First-principles data

| Compound | Method | Remark | Thermochemical threshold energy at 0 K [eV] |
|---|---|---|---|
| the gas-phase dissociative electron attachment e⁻ + CFClBrI → CFBrI + Cl⁻ | PBE0-D3(BJ)//ωB97X-D3(BJ) | not checked against measurements | -0.46 |
| gas-phase DEA channel Ru(CO)4(NH3) + e⁻ → Ru(CO)4⁻ + NH3 | B2GP-PLYP-D3(BJ)//ωB97X-D3(BJ) | not checked against measurements | -1.04 |
| gas-phase DEA channel BH2(PH3) + e⁻ → BH2⁻ + PH3 | PBE0-D3(BJ)//ωB97X-D3(BJ) | not checked against measurements; a ground state's spin is unsure | 1.31 |
| gas-phase electron-impact dissociative ionization e + RuCl3(OH) → RuCl2(OH)⁺ + Cl + 2e | B2GP-PLYP-D3(BJ)//ωB97X-D3(BJ) | not checked against measurements | 11.63 |
| the gas-phase ion-pair formation e⁻ + PtBr(CO)2 → Pt(CO)2⁺ + Br⁻ + e⁻ | ωB97M-V//ωB97X-D3(BJ) | not checked against measurements | 7.09 |
| the gas-phase dissociative ionization e⁻ + InMe3(NHMe2) → InMe3⁺ + HNMe2 + 2 e⁻ | PBE0-D3(BJ)//ωB97X-D3(BJ) | not checked against measurements | 8.66 |
| dissociative electron attachment to gas-phase ZrHF3 yielding ZrHF2⁻ + F | B2GP-PLYP-D3(BJ)//ωB97X-D3(BJ) | not checked against measurements | 6.02 |
| gas-phase dissociative ionization e⁻ + InMe2Ph → InMePh⁺ + CH3 + 2 e⁻ | PBE0-D3(BJ)//ωB97X-D3(BJ) | not checked against measurements | 8.39 |